Calculated properties

Crystal & System & Functional & Remark & C 1s core ionization energy (relative to the vacuum level of the surface with no adsorbate, calibrated using one experimental peak) [eV] \\
\hline
hydroxylated α-quartz SiO$_{2}$(10$\bar{1}$0) with 7.6 vicinal silanol groups per nm² & C atom (in C5H16NSi, which has no bond to the surface; bonded to 3 H and N; one of 2 alike) of reacted SiMe3(NMe2) (turned into C5H16NSi (with H from the slab, with no bond to the surface)), coverage 0.76 × 10¹⁴ cm⁻² & r2SCAN ΔSCF on r2SCAN+rVV10 geometries & its lab check passed, but had no case like this; other products may be lower & 292.16 \\